Computed values

crystal  space group  system  method  remark  surface energy σ [J/m^2]
GaFe<sub>4</sub>Mn(021) surface  P-1  -  r2SCAN meta-GGA  -  2.04
Ga<sub>2</sub>CuMg(102) surface  P4/mmm  -  r2SCAN meta-GGA  -  0.61
Fe<sub>10</sub>Ca<sub>2</sub>O<sub>17</sub>(10-14) surface  P321  -  r2SCAN+U  may be polar  1.22
ReHf<sub>2</sub>(021) surface  Cmcm  -  r2SCAN meta-GGA  -  2.18
ZnTeO4  P21/c  (10-1) surface  r2SCAN meta-GGA  -  1.01
Al5O3N3  Pmm2  (021) surface  r2SCAN meta-GGA  may be polar  2.31
NaSiAsTe(010) surface  Pca2<sub>1</sub>  -  r2SCAN meta-GGA  -  0.11
VTaO<sub>5</sub>(110) surface  C2/c  -  r2SCAN+U+rVV10  -  0.76
RbBa2Ca2H9  R-3m  (10-14) surface  r2SCAN+rVV10  -  0.52
Ni2Ge  P63/mmc  (11-24) surface, no spin  r2SCAN meta-GGA  -  1.62
CuZr<sub>4</sub>C<sub>2</sub>(0001) surface  P6<sub>3</sub>/mmc  -  r2SCAN meta-GGA  -  1.65
SnSi2O6  C2/c  (10-1) surface  r2SCAN meta-GGA  -  1.32
Sn<sub>2</sub>Ga<sub>9</sub>KO<sub>16</sub>(0001) surface  R-3m  -  r2SCAN meta-GGA  -  0.19
ScLaGe(001) surface  P4/nmm  -  r2SCAN meta-GGA  -  0.69
Ag<sub>47</sub>SbS<sub>24</sub>(102) surface  Amm2  -  r2SCAN meta-GGA  -  0.35
Sn<sub>2</sub>Bi<sub>2</sub>S<sub>5</sub>(100) surface  Pnma  -  r2SCAN meta-GGA  -  0.15